r2SCAN + transition-state theory with a kT/h prefactor run on C₃≡Si• centre near the nitrided SiO2/4H-SiC interfaces on the polar faces, 0.7 Å into the 4H-SiC from interface 1, the Si face, (0001), of 4H-SiC against nitrided SiO2, total charge 0, reaction: Si• + HCl → Si-Cl + H (remark: one path at one site in one model; not checked against measurements) finished: log10 k_−1 (k_−1 in s⁻¹, reverse step, ZPE-corrected) at 125 °C = 4.6, log10 k_−1 (k_−1 in s⁻¹, reverse step, ZPE-corrected) at 400 °C = 8.2
RPBE + transition-state theory with a kT/h prefactor run on threefold-coordinated Si with two Si and one O neighbours and a dangling bond, near the SiO2/Si(001) interface (model 3), 0.7 Å into the Si from interface 2, total charge 0, reaction: Si-H + HF → Si-F + H2 (remark: one path at one site in one model; an end point may not be fully relaxed; the path dips below its end; the products have a lower arrangement; not checked against measurements) finished: log10 k_−1 (k_−1 in s⁻¹, reverse step, ZPE-corrected) at 125 °C = -2.8, log10 k_−1 (k_−1 in s⁻¹, reverse step, ZPE-corrected) at 400 °C = 3.9
r2SCAN + transition-state theory with a kT/h prefactor run on a Ga dangling bond (backed by three N) near the interface of SiO2 on the polar faces of Al0.25Ga0.75N, 0.6 Å into the Al0.25Ga0.75N from interface 1, the metal face, (0001), of Al0.25Ga0.75N against SiO2, total charge 0, reaction: among the atoms of Ga-H + HF, a step that breaks Ga-H and F-H and forms Al-F and H-H (remark: one path at one site in one model; a more direct path may be much lower; an end point may not be fully relaxed; not checked against measurements) finished: log10 k_−1 (k_−1 in s⁻¹, reverse step, ZPE-corrected) at 125 °C = 5.0, log10 k_−1 (k_−1 in s⁻¹, reverse step, ZPE-corrected) at 400 °C = 8.4
RPBE + transition-state theory with a kT/h prefactor run on dangling bond on a Ge atom back-bonded to two Ge and one Si, near the interface between SiO2 and unstrained Si0.25Ge0.75(001), 0.5 Å into the Si0.25Ge0.75 from interface 2, total charge 0, reaction: Ge-H + HF → Ge-F + H2 (remark: one path at one site in one model; the products have a lower arrangement; not checked against measurements) finished: log10 k_−1 (k_−1 in s⁻¹, reverse step, ZPE-corrected) at 125 °C = 2.2, log10 k_−1 (k_−1 in s⁻¹, reverse step, ZPE-corrected) at 400 °C = 6.8
r2SCAN+rVV10 + transition-state theory with a kT/h prefactor run on S vacancy near the a-HfO2/monolayer-MoS2 interface, 1.5 Å into the monolayer MoS2 from interface 2, total charge +1, reaction: H in the S vacancy → the vacancy + H on a nearby anion (remark: one path at one site in one model; the products have a lower arrangement; not checked against measurements) finished: log10 k_−1 (k_−1 in s⁻¹, reverse step, ZPE-corrected) at 125 °C = -14.8, log10 k_−1 (k_−1 in s⁻¹, reverse step, ZPE-corrected) at 400 °C = -3.3
HSE06 + transition-state theory with a kT/h prefactor run on a Ge dangling bond (backed by two Ge and one O) near the interface of Al2O3 on Ge(001), 0.3 Å into the Ge from interface 2, the lower (001) face of Ge against Al2O3, total charge 0, reaction: Ge-H + HF → Ge-F + H2 (remark: one path at one site in one model; the products have a lower arrangement; not checked against measurements) finished: log10 k_−1 (k_−1 in s⁻¹, reverse step, ZPE-corrected) at 125 °C = 5.3, log10 k_−1 (k_−1 in s⁻¹, reverse step, ZPE-corrected) at 400 °C = 8.7
RPBE + transition-state theory with a kT/h prefactor run on Si dangling bond (Si₂Ge back-bonds) near the interface of HfO2/SiO2 with Si0.5Ge0.5(001) strained to the Si lattice, 0.5 Å into the Si0.5Ge0.5 from interface 1, the upper (001) face of Si0.5Ge0.5 against SiO2, total charge 0, reaction: Si-H → bare Si + H in a nearby bond (remark: one path at one site in one model; the products have a lower arrangement; the same calculation in HSE06 missed its lab check) finished: log10 k_−1 (k_−1 in s⁻¹, reverse step, ZPE-corrected) at 125 °C = 7.6, log10 k_−1 (k_−1 in s⁻¹, reverse step, ZPE-corrected) at 400 °C = 10.0
HISS + transition-state theory with a kT/h prefactor run on an O vacancy near the interface of Al2O3 on Ga-terminated GaSb(001), 0.2 Å into the amorphous Al2O3 from interface 1, the upper cation-terminated (001) face of GaSb against Al2O3, total charge +1, reaction: H in the O vacancy → the vacancy + H on a nearby anion (remark: one path at one site in one model; the products have a lower arrangement; not checked against measurements) finished: log10 k_−1 (k_−1 in s⁻¹, reverse step, ZPE-corrected) at 125 °C = 5.2, log10 k_−1 (k_−1 in s⁻¹, reverse step, ZPE-corrected) at 400 °C = 8.6
HISS + transition-state theory with a kT/h prefactor run on regular Al-O bond near the interface of Al2O3-covered In0.5Ga0.5As(001) (As-terminated), 1.0 Å into the amorphous Al2O3 from interface 1, the upper As-terminated (001) face of In0.5Ga0.5As against Al2O3, total charge 0, reaction: Al-O + HCl → Al-Cl + H-O (remark: one path at one site in one model; the bonds that change differ from those named; an end point may not be fully relaxed; more than one step, with one saddle converged; not checked against measurements) finished: log10 k_−1 (k_−1 in s⁻¹, reverse step, ZPE-corrected) at 125 °C = -12.4, log10 k_−1 (k_−1 in s⁻¹, reverse step, ZPE-corrected) at 400 °C = -1.8
HISS + transition-state theory with a kT/h prefactor run on intact Si–O bond near the interface of amorphous SiO2 on a β-Ga2O3(-201) substrate, 1.7 Å into the amorphous SiO2 from interface 1, total charge 0, reaction: Si-O + H2 → Si-H + H-O (remark: one path at one site in one model; the bonds that change differ from those named; an end point may not be fully relaxed; more than one step, with one saddle converged; not checked against measurements) finished: log10 k_−1 (k_−1 in s⁻¹, reverse step, ZPE-corrected) at 125 °C = -7.6, log10 k_−1 (k_−1 in s⁻¹, reverse step, ZPE-corrected) at 400 °C = 1.0
r2SCAN+rVV10 + transition-state theory with a kT/h prefactor run on a Ge dangling bond (backed by two Si and one Ge) near the interface of SiO2 on relaxed Si0.5Ge0.5(001), 0.5 Å into the Si0.5Ge0.5 from interface 2, total charge 0, reaction: Ge-H + H2O → Ge-OH + H2 (remark: one path at one site in one model; the products have a lower arrangement; not checked against measurements) finished: log10 k_−1 (k_−1 in s⁻¹, reverse step, ZPE-corrected) at 125 °C = 0.2, log10 k_−1 (k_−1 in s⁻¹, reverse step, ZPE-corrected) at 400 °C = 5.6
HISS + transition-state theory with a kT/h prefactor run on undercoordinated In with one dangling bond, two bonds to P and one to O near the interface of Al2O3-capped, In-terminated InP(001), 0.4 Å into the InP from interface 2, the lower cation-terminated (001) face of InP against Al2O3, total charge 0, reaction: In-H + H′2 → In-H′ + HH′ (remark: one path at one site in one model; the products have a lower arrangement; not checked against measurements) finished: log10 k_−1 (k_−1 in s⁻¹, reverse step, ZPE-corrected) at 125 °C = 6.2, log10 k_−1 (k_−1 in s⁻¹, reverse step, ZPE-corrected) at 400 °C = 9.2
RPBE + transition-state theory with a kT/h prefactor run on O vacancy near the GeO2/Ge(001) interface (model 2), 1.5 Å into the Ge from interface 1, total charge 0, reaction: Ge-Ge + H2 → Ge-H + H-Ge (remark: one path at one site in one model; the products have a lower arrangement; not checked against measurements) finished: log10 k_−1 (k_−1 in s⁻¹, reverse step, ZPE-corrected) at 125 °C = -0.4, log10 k_−1 (k_−1 in s⁻¹, reverse step, ZPE-corrected) at 400 °C = 5.3
HSE06 + transition-state theory with a kT/h prefactor run on near-interfacial oxygen vacancy in the Al2SiO5/GaN(0001) system, 3.0 Å into the amorphous Al2SiO5 from interface 1, the Ga face, (0001), of GaN against Al2SiO5, total charge +1, reaction: H in the O vacancy → the vacancy + H on a nearby anion (remark: one path at one site in one model; the products have a lower arrangement; not checked against measurements) finished: log10 k_−1 (k_−1 in s⁻¹, reverse step, ZPE-corrected) at 125 °C = 3.5, log10 k_−1 (k_−1 in s⁻¹, reverse step, ZPE-corrected) at 400 °C = 7.6
HSE06 + transition-state theory with a kT/h prefactor run on V_O near the a-HfO2/a-SiO2 interface, model 2, 1.0 Å into the amorphous HfO2 from interface 1, total charge 0, reaction: the O vacancy + H2 → 2 H on its cations (remark: one path at one site in one model; the H2 is bound to the site; not checked against measurements) finished: log10 k_−1 (k_−1 in s⁻¹, reverse step, ZPE-corrected) at 125 °C = -4.1, log10 k_−1 (k_−1 in s⁻¹, reverse step, ZPE-corrected) at 400 °C = 3.1
r2SCAN + transition-state theory with a kT/h prefactor run on near-interface Ge dangling bond (back bonds: 2 Ge, 1 O) in SiO2 on Ge(001), 0.6 Å into the Ge from interface 1, total charge 0, reaction: Ge• + NH3 → Ge-NH2 + H (remark: one path at one site in one model; the bonds that change differ from those named; the released atom ends up bonded, not free; not checked against measurements) finished: log10 k_−1 (k_−1 in s⁻¹, reverse step, ZPE-corrected) at 125 °C = 9.6, log10 k_−1 (k_−1 in s⁻¹, reverse step, ZPE-corrected) at 400 °C = 11.2